Simulation summary

LDA run on BiSeCl in Pnma finished: computed smallest direct gap = 1.599 eV